According to PBEsol, Ga7AlP6Sb2 (#6) ((001) in-plane biaxial strain of -2%) has a volume of 21.5 Å³/atom. According to PBEsol, HfZrN2 (#123) (biaxially strained by -3% in the (001) plane, cell otherwise fixed) has a mean distance to the nearest neighbour of 2.194 Å, a shortest distance from Hf to its first shell of neighbours of 2.194 Å and a longest distance from Hf to its first shell of neighbours of 2.260 Å. According to LDA, Sc2In2AlN5 (#44) has a calculated band gap of 1.41 eV. At the PBEsol level, Ti2N2O (#36) shows a formation energy of -1.87 eV/atom. According to PBEsol, MgCdZn2O4 (P3m1) (P3m1 order with 40% unlike pairs) has a volume of 12.9 Å³/atom. According to PBE, Ga3PAs2 (#8) (under uniaxial strain of +1% in the [010] direction) has a lattice constant a of 6.915 Å, a lattice constant b of 12.13 Å, a lattice constant c of 6.917 Å, a density of 4.728 g/cm³, a mean distance to the nearest neighbour of 2.430 Å and a shortest distance from As to its first shell of neighbours of 2.455 Å. According to LDA, titanium (#191) ((11-20) in-plane biaxial strain of -0.8%) has a strain normal to the (11-20) plane of 0.680 %. At the r2SCAN level, GeSnO3 (Amm2) shows a hole mass (harmonic mean over directions) of 1.642 m_e. According to HSE06@PBE, zinc-blende InP (F-43m) (-1% biaxial strain in the (001) plane) has a calculated smallest direct gap of 1.081 eV. As measured, unstrained InP (cubic (-43m), F-43m) has a band gap of 1.35 eV. According to r2SCANh, Pb2HfTiO6 (#225) ((001) in-plane biaxial strain of +2%) has a calculated smallest direct gap of 3.574 eV. At the PET-MAD-S 1.6 (machine-learned potential) level, Bi2STe2 (#160) (remark: doubtful: it includes the strain energy of another functional's geometry) shows a formation energy of -0.29 eV/atom. At the PBEsol level, YNbO4 (P-4m2) (remark: doubtful) shows an electron effective mass of 0.60 m_e.